Ca4Pd3Zn [Pmm2, orthorhombic] | SevenNet-0 (machine-learned potential) | softest optical mode frequency at q = 0 (negative if unstable) 45.38 cm⁻¹
ScO2 [C2/m, monoclinic], -1.2% biaxial strain in the (001) plane | DFT (PBEsol) | theoretical E_g^dir 3.517 eV
PbGe2Cl6 [C2/m] | DFT (PBEsol) | mean atomic volume 34.2 Å³ per atom
CdGeCl4 [C2/m, monoclinic], on the lattice of CdGeBr4 | r²SCAN+rVV10 | theoretical VBM–CBM gap 3.29 eV
Hf4Fe4Cu2Rh2AlIn3 [Fmm2, orthorhombic] | DFT (PBEsol) (remark: not the ground state) | mean atomic volume 15.1 Å³ per atom
Hf2NbSe2Te4 [P3m1, trigonal], +3% biaxial strain in the (0001) plane | MN12-SX | density of states N(E) averaged over approximately E_F ± 0.2 eV 0.245 states/eV per atom
VMn3Se6 [R-3, rhombohedral], +1.6% biaxial strain in the (0001) plane | HSE06 hybrid DFT | largest single-site spin moment (m_max) 4.380 μB
Na4BaAs2 [R-3m, rhombohedral], +2% biaxial strain in the (10-10) plane | SevenNet-0 (machine-learned potential) | mean atomic volume 28.6 Å³ per atom
Fe2Co2Cu5Au3 [Cm, monoclinic], -1.5% biaxial strain in the (001) plane, other dimensions held | r2SCAN meta-GGA | magnetization M 0.82 μB per atom
Zn2MoO5 [C2] | r2SCAN meta-GGA (remark: doubtful: two programs disagree under PBEsol) | average electron effective mass 4.34 m_e
FePbTeO6 [P-31c] | r2SCAN meta-GGA (remark: doubtful) | magnetization M 0.22 μB per atom
Ti3RuCoCu [I4/mmm, tetragonal], +1.5% biaxial strain in the (001) plane, other dimensions held | r2SCAN meta-GGA | magnetization M 0.07 μB per atom
Be2Cd3SSe4 [I-4m2] | DFT (PBEsol) | elastic-constant Debye temperature T_D 247.6 K
CdZn3Te4 [P-4m2, tetragonal] | MACE-MPA-0 (machine-learned potential) | formation energy per atom -0.49 eV atom⁻¹
1T-PtTe2, +2% biaxial strain in the (0001) plane | PET-OMat-S (machine-learned potential) | strain energy 8.835 meV per atom | mean in-plane stress (negative in compression) 2.678 GPa
Ta12RhAuSb2 [Pmm2, orthorhombic], +0.8% biaxial strain in the (001) plane | DFT (PBEsol) | mean atomic volume 17.7 Å³ per atom
HgZnSSe [P2/m, monoclinic] | r2SCAN meta-GGA | density ρ 7.779 g/cm³ | avg. NN distance r_NN 2.679 Å | lattice constant a 6.634 Å | b 3.860 Å | c 6.641 Å | conventional-cell β 108.8 °
Ta3Pd [Cmmm] | DFT (PBEsol) | density of states N(E) averaged over approximately E_F ± 0.2 eV 0.937 states/eV per atom | Fermi velocity averaged over the Fermi surface 4.098 10⁵ m/s | Hill-averaged shear modulus G_H 66.00 GPa | modulus of elasticity (Hill average) 179.6 GPa | Poisson's ratio ν_H in the Hill approximation 0.360 | isotropic aggregate V_P 4.335 km s⁻¹
PdPt2AsTe [P21/m, monoclinic] | DFT (PBEsol) | mean atomic volume 18.8 Å³ per atom
AlAsSiS [P3m1, trigonal], +1% biaxial strain in the (0001) plane | HSE06+BSE | reflectance at 589 nm 27.13 % | refractive index at 589 nm 3.175
Fe2Co [P-3m1, trigonal], +2.4% biaxial strain in the (0001) plane | HSE12s | density of states N(E) averaged over approximately E_F ± 0.2 eV 0.348 states/eV per atom | spin polarisation of the electronic states near the Fermi level -42.22 % | largest single-site spin moment (m_max) 3.221 μB
TaZn3 [P-6m2, hexagonal] | PET-OMat-S (machine-learned potential) | elastic tensor component C44 52.04 GPa | Poisson's ratio ν_H in the Hill approximation 0.421 | isotropic aggregate V_P 3.517 km s⁻¹ | transverse sound velocity v_t of the polycrystalline aggregate 1.300 km s⁻¹ | elastic-constant Debye temperature T_D 174.5 K
MgPtPd2 [P4/mmm, tetragonal] | DFT (PBEsol) | K_0 171 GPa
Rb2NiCl5 [I4mm, tetragonal] | HSE06 hybrid DFT | Hill-averaged shear modulus G_H 5.70 GPa | modulus of elasticity (Hill average) 14.64 GPa | elastic tensor component C11 18.16 GPa | elastic tensor component C12 7.13 GPa | elastic tensor component C13 8.68 GPa | elastic tensor component C33 16.99 GPa
Hf2GaAl3 [R-3m] | PET-MAD-S 1.6 (machine-learned potential) | elastic tensor component C44 92.19 GPa | Poisson's ratio ν_H in the Hill approximation 0.194 | isotropic aggregate V_P 5.363 km s⁻¹ | transverse sound velocity v_t of the polycrystalline aggregate 3.305 km s⁻¹ | elastic-constant Debye temperature T_D 424.1 K
SrBr2 [R-3m, rhombohedral] | rev-vdW-DF2 | directional harmonic mean hole mass ⟨1/m_h*⟩⁻¹ 0.919 m_e
ScIr2Al [Fm-3m, cubic] | DFT (PBEsol) | density of states N(E) averaged over approximately E_F ± 0.2 eV 0.071 states/eV per atom | Hill-averaged shear modulus G_H 115.9 GPa | modulus of elasticity (Hill average) 294.6 GPa | elastic tensor component C11 357.2 GPa | elastic tensor component C12 142.2 GPa | elastic tensor component C44 121.9 GPa
TiNBr [R-3m, rhombohedral], +1.5% biaxial strain in the (0001) plane | r²SCAN+D3(BJ) | directional harmonic mean hole mass ⟨1/m_h*⟩⁻¹ 1.371 m_e | strain energy 4.845 meV per atom | mean in-plane stress (negative in compression) 3.270 GPa
Y4Co2Sn5 [C2/m, monoclinic] | HSE12s | density of states N(E) averaged over approximately E_F ± 0.4 eV 0.422 states/eV per atom
C26H20N2O4Te4 [C2/c, monoclinic] | optB88-vdW (remark: doubtful: it includes the strain energy of another functional's geometry) | formation energy per atom -0.07 eV atom⁻¹
Ga6PAs5 [C2, monoclinic], +3% uniaxial strain along [100] | DFT (PBEsol) | average electron effective mass 0.03 m_e
AgRa2ReO6 [Fm-3m, cubic] | DFT (PBEsol) | Hill-averaged shear modulus G_H 27.86 GPa | modulus of elasticity (Hill average) 76.67 GPa | elastic tensor component C11 138.7 GPa | elastic tensor component C12 85.23 GPa | elastic tensor component C44 28.63 GPa